When a vacancy of Ga next to interstitial H in wurtzite GaN (space group P63mc) (charge -2, Cs symmetry, local vibrational mode: the 2nd highest of 4, a bend or wag of H across its bond to N) is calculated with HSE06 at r²SCAN's lattice, the harmonic wavenumber is 1064 cm⁻¹. When the reaction RuO4 → RuO4* (between the inhibitors) at a full inhibitor layer of benzenethiol (bound by PhSH → C6H5S* + ½ H2; 5.4 per nm²), less one molecule per cell, on bare Cu(111) surface (1.48 nm² periodic slab, gas held at 10 Pa) is calculated with transition-state theory on rev-vdW-DF2//r²SCAN+rVV10 (remark: not checked against measurements; from a constrained structure, not a true saddle; the adsorbed precursor is ionized, so this holds only at about one per cell; the inhibitors move aside, over an unknown barrier; the top may be a constrained point on the way into the layer; with estimated vibrations), the common logarithm of the net per-site reaction rate in s⁻¹ at 150 °C, competition from other reactions ignored is -3.7, the common logarithm of the net per-site reaction rate in s⁻¹ at 250 °C, competition from other reactions ignored is -2.9 and the common logarithm of the net per-site reaction rate in s⁻¹ at 350 °C, competition from other reactions ignored is -2.3. When the aqueous oxidation of the Ge-H bond of GeH(GeH3)(OH)-H (a cluster model of germanium) by HO2⁻ (3 further explicit waters, etchant at 1 mol/L, multistep oxidation) is calculated with LC-ωPBE-D3(BJ)/SMD//B3LYP-D4 (remark: this method missed its lab check), the relative Gibbs energy of the pre-reactive complex (25 °C, separated reactants as zero) is 13.9 kJ/mol, the free energy of the adduct intermediate relative to the isolated reactants at 25 °C is 20.0 kJ/mol, the Gibbs free energy of TS2 (H–O bond formation, Ge–H and O–O bond cleavage) relative to the separated reactants at 25 °C is 136.7 kJ/mol and the free energy of the product complex with respect to the isolated reactants at 25 °C is -356.7 kJ/mol. When the sublimation 1/2 Zr2(acac)2(OiPr)6(s) → ZrC14H28O5(g) (molecular crystal in the P-1 structure, primitive cell of 1 formula unit) is calculated with r²SCAN-D4//rev-vdW-DF2 (remark: the same calculation in rev-vdW-DF2 missed its lab check on differences between like compounds; the volume may be wrong, to judge by measurements), the sublimation energy excluding zero-point and thermal contributions is 162.3 kJ/mol and the subl. enthalpy (298 K) is 158.9 kJ/mol. When a Ga atom (bonded to 4 O at 1.80 to 1.90 Å) in amorphous 2:1:2 indium-gallium-zinc oxide (quenched, defect-free, sample ID 3) is calculated with LAK on r²SCAN geometries (remark: such values missed their lab check; a learned potential made the glass), the C_Q(⁷¹Ga) is 19.7 MHz. When one Mg atom on substrate-free graphene with a complex of one C vacancy and 3 N substitutionals on its rim sites (at the highest point of the minimum-energy path through the sheet) is calculated with r²SCAN+rVV10, the vertical distance from the sheet midplane is 0.05 Å, the Mg Bader charge is 1.70 e, the Mg magnetic moment (Hirshfeld) is 0.00 Bohr magnetons, the net magnetic moment (spin) is 0 Bohr magnetons, the nearest-neighbour Mg–N distance is 1.79 Å and the structural deformation energy of the sheet is 2.02 eV. When the gas-phase reaction Ti(OiPr)4 + H2O → Ti(OH)(OiPr)3 + iPrOH is calculated with transition-state theory on PBE0-D3(BJ) (remark: not checked against measurements; the saddle lies below the separated products; the barrier from the reactants' complex may be much higher), the log10(k′/s⁻¹), with k′ the pseudo-first-order rate constant at 100 Pa co-reactant and 200 °C is 0.4, the log10(k′/s⁻¹), with k′ the pseudo-first-order rate constant at 100 Pa co-reactant and 300 °C is 0.8 and the log10(k′/s⁻¹), with k′ the pseudo-first-order rate constant at 100 Pa co-reactant and 400 °C is 1.0. We ran PBE0-D3(BJ)//ωB97X-D3(BJ) on the SiCl2⁺ + NH3 + 2e⁻ channel in electron ionization of gas-phase SiCl2(NH3) (remark: not checked against measurements) and found that its thermochemical threshold E_th(0 K) is 10.40 eV. We ran r2SCAN meta-GGA on an O atom (neighbours Ga at 1.85 Å (which has 4 O), Ga at 1.93 Å (4 O), Zn at 1.97 Å (4 O); 3.58 Å from the defect) at an O vacancy holding one H (charge -1; as H on metal; the missing O was bonded to 2 In and 1 Ga; nearest metals Ga at 1.8 Å, In at 1.8 Å, In at 2.0 Å, Ga at 3.2 Å and Ga at 3.2 Å) in amorphous 1:3:2 indium-gallium-zinc oxide (remark: such values missed their lab check; a learned potential made the glass; it may ionize in a larger cell; metals trap two of the electrons, and in HSE06 such forms are almost never as stable as charge +1) and found that its ¹⁷O quadrupole coupling constant (C_Q) is 4.68 MHz and its electric field gradient asymmetry parameter is 0.47. When one Cr atom on free-standing monolayer 1T-PtSe2 with one Pt vacancy (where it lands from above) is calculated with r²SCAN+rVV10 (remark: this method missed its lab check; the atom pulls one of the sheet's from its place), the height above the mid-plane of the sheet is 0.13 Å. When the CoBr⁺ + CO + 2e⁻ channel in electron ionization of gas-phase CoBr(CO) is calculated with r²SCAN-D4//ωB97X-D3(BJ) (remark: not checked against measurements; an electronic state is unsure), the thermochemical threshold E_th(0 K) is 10.75 eV. When SiH(NMe2)3 adsorbed on bare rutile SnO2(110) (coverage 0.78 per nm², intact) is calculated with r²SCAN+rVV10 (remark: at best metastable, as a reacted form is lower in r2SCAN+rVV10), the E_def,surf is 0.74 eV, the adsorbate contribution to the deformation energy is 1.06 eV, the interaction energy of the deformed adsorbate and surface is -4.30 eV and the adsorption energy contribution from nonlocal vdW correlation is -0.86 eV. When interstitial hydrogen at an a-type threading edge dislocation (TED) in silicon carbide (SiC) (space group P63mc) (4H crystal, dislocation running along [0001], b = 1/3⟨11-20⟩, plane of glide (1-100), energetically preferred core of those found, line coverage of one defect per 10.1 Å) is calculated with r2SCAN meta-GGA, the distance between hydrogen and its closest atom in the bulk, charge +1 is 1.11 Å and the q_Löwdin(H), bulk, defect charge +1 is 0.26 e. We ran r²SCAN on rescaled PBEsol geometries on a free-standing (110) slab, 1.4 nm thick, of cobalt aluminide (CoAl) (space group Pm-3m) (number of atomic layers: 7, T: 300 K, transport axis: [001]) (remark: not checked against measurements) and found that its G_ball/W is 10.9 G₀/nm, its G_ballistic/A is 0.607 ×10¹⁵ S/m², its ratio of ballistic conductance per cross-sectional area to that of the bulk is 1.46 and its electrical conductivity normalized to the bulk value for the same constant relaxation time is 1.07. When the reaction 19 CoSi2(s) + Co(acac)3(g) → 20 CoSi(s) + 3 SiO2(s) + 15 SiC(s) + 21/2 H2(g) (acac: acetylacetonate) is calculated with RPBE//rev-vdW-DF2 (remark: this method missed its lab check, putting depositions too far uphill), the reaction energy (electronic) is -12.82 eV, the Gibbs free energy of reaction at 200 °C and 1 bar partial pressure of each gas is -18.75 eV, the Gibbs free energy of reaction at 300 °C and 1 bar partial pressure of each gas is -19.52 eV and the Gibbs free energy of reaction at 400 °C and 1 bar partial pressure of each gas is -20.28 eV. When the reaction Ru(cymene)(chd)* → Ru(cyclo[CH2CHCHCHCHCH])(cymene)* + H* on Ru(0001) (chd: 1,3-cyclohexadiene, cymene: p-cymene) is calculated with RPBE//rev-vdW-DF2, the energy of the activated complex relative to the reactant in the gas phase is 1.20 eV. When an O atom (neighbours Zn at 2.02 Å (which has 4 O), Zn at 2.03 Å (4 O), In at 2.08 Å (4 O), In at 2.29 Å (6 O); 5.34 Å from the defect) at an O vacancy (charge +1; the missing O was bonded to 2 In and 2 Zn; nearest metals Zn at 2.1 Å, Zn at 2.2 Å, In at 2.3 Å, In at 2.6 Å and Zn at 3.3 Å) in amorphous In-Zn oxide (In:Zn = 1:2) is calculated with r2SCAN meta-GGA (remark: not checked against measurements; a learned potential made the glass; it may ionize in a larger cell; this form is never the stable one in HSE06), the contact hyperfine parameter for O-17 is -38.7 MHz, the smallest-magnitude principal value of the ¹⁷O hyperfine tensor is -28.8 MHz, the principal ¹⁷O HFCC (middle in magnitude) is -29.1 MHz and the ¹⁷O hyperfine principal value (largest in magnitude) is -58.3 MHz. When an unsupported ultrathin film of alpha-phase Al2O3 (corundum, R-3c) consisting of 8 cation layers parallel to (01-12) (indexed in a 4.8 × 4.8 × 13.0 Å basis, double-sided HF adsorption, 1 per side per 24 Å² cell) is calculated with r²SCAN+rVV10 (remark: not checked against measurements), the surface stress along the 4.75 Å cell edge (tensile positive) is 1.43 N/m, the surface stress in the in-plane direction orthogonal to the 4.75 Å edge of the surface cell (positive values tensile) is 1.53 N/m and the unsigned shear surface stress along the cell's 4.75 Å side is 0.00 N/m. We ran r2SCAN meta-GGA on an O atom (of a hydroxyl; neighbours Ga at 1.89 Å (which has 4 O), In at 2.25 Å (6 O); H at 0.984 Å; 0.98 Å from the defect) at interstitial H (charge -1; as a hydroxyl; nearest metals Ga at 2.5 Å, In at 2.7 Å, In at 2.9 Å, In at 2.9 Å and Zn at 3.0 Å) in glassy InGaZnO4 (remark: not checked against measurements; a learned potential made the glass; it may ionize in a larger cell; metals trap two of the electrons, and in HSE06 such forms are almost never as stable as charge +1; includes a lasting rearrangement of the glass; without the cell's charged background, about 0.2 eV higher per unit of positive charge; with the core hole its sign may differ) and found that its initial-state contribution to the O 1s binding energy shift from the average over O atoms in the defect-free film is 0.53 eV and its initial-state chemical shift of the O 1s XPS binding energy from the same atom's defect-free value is 1.08 eV. We ran binary-encounter-Bethe (BEB) theory on Hartree-Fock orbitals with an ωB97M-V threshold on gaseous TiF(OH)2 (name: fluorodihydroxotitanium) (remark: not checked against measurements; Hartree-Fock's electronic state may differ from DFT's) and found that its electron-impact ionization rate constant (Maxwellian EEDF, T_e = 2 eV) is 1.1e-16 m³/s, its electron-impact ionization rate constant (Maxwellian EEDF, T_e = 3 eV) is 8.9e-16 m³/s, its electron-impact ionization rate constant (Maxwellian EEDF, T_e = 5 eV) is 6.6e-15 m³/s and its electron-impact ionization rate constant (Maxwellian EEDF, T_e = 10 eV) is 4e-14 m³/s. We ran LDA on r²SCAN+rVV10 geometries on a free-standing (101) film of 6 cation layers cut from tetragonal (P42/nmc) Hf0.5Zr0.5O2 (indexed on a 3.6 × 3.6 × 5.2 Å cell, Hf and Zr in alternate planes, bare, doped with 2 N for O and 1 O vacancy per 45 Å² cell, dopants in the outermost cation layer) (remark: not checked against measurements; the doped film is only metastable) and found that its N solution energy E_sol (NH3 as source, H2O as by-product) is 2.651 eV per N and its vacuum-level offset of the doped film minus that of the undoped film (dopant-side face relative to the opposite face) is 0.16 eV. When alpha-diniobium carbide (space group Pnma) is calculated with rev-vdW-DF2 (remark: not checked against measurements), the heat of formation is -0.5 eV per atom. As measured, Nb2C (Co2N type) has a formation enthalpy of -44.5 kcal/mol (298 K). When the reaction N-H* + MoCl5 → N-MoCl4* + HCl on α-cristobalite SiO2(101) slab terminated with NH2 at 4.9 groups/nm² (1.63 nm² periodic slab, gas held at 10 Pa) is calculated with transition-state theory on optB88-vdW//r²SCAN+rVV10 (remark: r2SCAN+rVV10 missed its lab check on sticking probabilities; the slab has a lower form; the surface is metastable, as it has a lower form), the activation energy of the reaction from the adsorbed state, from the local Arrhenius slope at 250 °C is 0.48 eV, the log10(k/s⁻¹) from the adsorbed state at 250 °C is 7.7 and the log10 of the reactive sticking coefficient at 250 °C is 0.0. When the P63mc phase of ZnO incorporating 1.2×10²¹ Mo atoms per cm³ in place of 2.78% of its Zn atoms (periodically repeated neutral impurity with 3m point symmetry, at the pure host's r2SCAN lattice constants, SOC not included) is calculated with r2SCAN meta-GGA (remark: not checked against measurements; one dopant per cell can't show mixed charge states), the number of free electrons donated by each dopant atom is 2.